First-principles data

With PBE+D3, we obtain for a sheet of Sn4SSe7 (Pm) (1 layer) (remark: doubtful: it includes the strain energy of another functional's geometry) a formation energy from the elements of -0.24 eV atom⁻¹.
With r2SCAN+D3(BJ), we obtain for a sheet of VMoO5 (P4/n) (2 layers) a net spin moment of 0.14 Bohr magnetons per atom.
With PBEsol, we obtain for the point defect Al_Ga (6-fold site) in Ru3Ga4 (P-1, #2) (-0.5% biaxial strain in the (100) plane, 1/20 doping) a substitution energy of -0.18 eV.
Calculations on In substituting for Sn in Sn2SeTe (R-3m) (1 in 14) with PET-OMat-S (machine-learned potential) yield a substitution energy of -0.05 eV.
Calculations on BiSbTe3 (R3m) with PBE+D3(BJ) yield an atomic volume of 32.5 Å^3/atom.
Calculations on RuGa3 (P42/mnm) with LDA yield a formation energy from the elements of -0.39 eV atom⁻¹.
Calculations on Tl2SrPbI6 (C2/m, #12) with r2SCAN yield a formation energy from the elements of -1.27 eV atom⁻¹.
With PBEsol, we obtain for In2GaAs3 (Imm2) a cell length a of 4.200 Å, a b of 12.61 Å, a c of 5.956 Å, a calculated density of 5.517 g/cm³, an average nearest-neighbor distance ⟨d_NN⟩ of 2.516 Å and a minimum atomic pair distance r_min of 2.452 Å.
In experiments on bulk PbTe (rocksalt, Fm-3m), the smallest direct gap is 0.32 eV (300 K). With PBE, we obtain for the (001) facet of rock salt PbTe (d_slab = 12.9 Å) a calculated direct gap E_g,dir of 1.059 eV.
With PBEsol, we obtain for the neutral point defect V_Ti in Ni2TiAl (Fm-3m, #225) (32-site supercell) a mean outward displacement of first-shell atoms from the defect site of 0.033 Å and a maximum atomic displacement in the host lattice of 0.049 Å.
With PBE+D3, we obtain for the (11-20) facet of ordered Ga0.5Al0.5Bi (P3m1, #156) (d_slab = 8.9 Å) a calculated direct gap E_g,dir of 0.806 eV.
With PBEsol, we obtain for the (010) facet of MgCdZn2O4 (Amm2, #38) (d_slab = 7.9 Å) an average nearest-neighbor distance ⟨d_NN⟩ of 1.908 Å, a slab thickness between the outermost nuclei of 6.927 Å and a minimum atomic pair distance r_min of 1.866 Å.
With HSE06, we obtain for a 2D sheet of rucklidgeite (PbBi2Te4) (N = 2 layers) a calculated direct gap E_g,dir of 1.080 eV.
With LDA, we obtain for the neutral point defect V_Cu in Ag2CuAl2 (Immm, #71) (35 atoms per supercell, pure elements as reference) (remark: doubtful: it includes the strain energy of another functional's geometry) a formation energy E_f of 0.64 eV.
Calculations on the (110) facet of zinc blende HgS (d_slab = 8.3 Å) with vdW-DF-cx yield an electron affinity of 4.94 eV.
With r2SCAN, we obtain for a 2D sheet of PbCl2 an electron affinity of 4.18 eV.